| formula | case | method | remark | result |
|---|---|---|---|---|
| a free-standing (-101) film of 3 cation layers cut from monoclinic (P21/c) HfO2 | bare | r2SCAN+rVV10 | not checked against measurements; the film left that phase as it relaxed, and what it became depends on the search | effective coordination number (ECoN) of cation layer 1, counted from the surface (average of the two surfaces) 5.1; effective coordination number (ECoN) of cation layer 2, counted from the surface (average of the two surfaces) 6.7 |
| free-standing (111) slab of cubic (Fm-3m) ZrO2 with 5 cation layers | 4 H2O adsorbed on each surface per 45 Å² cell | r2SCAN+rVV10 | not checked against measurements; the film left that phase as it relaxed, and what it became depends on the search | effective coordination number (ECoN) of cation layer 1, counted from the surface (average of the two surfaces) 6.0; effective coordination number (ECoN) of cation layer 2, counted from the surface (average of the two surfaces) 6.4; effective coordination number (ECoN) of cation layer 3, counted from the surface (average of the two surfaces) 6.4 |
| unsupported 6-cation-layer Hf0.5Zr0.5O2 (001) slab cleaved from the monoclinic P21/c phase | Hf and Zr ordered on alternate planes, bare slab with its in-plane cell relaxed, areas taken before relaxation | r2SCAN+rVV10 | not checked against measurements; the film left that phase as it relaxed, and what it became depends on the search | effective coordination number (ECoN) of cation layer 1, counted from the surface (average of the two surfaces) 5.1; effective coordination number (ECoN) of cation layer 2, counted from the surface (average of the two surfaces) 6.2; effective coordination number (ECoN) of cation layer 3, counted from the surface (average of the two surfaces) 6.5 |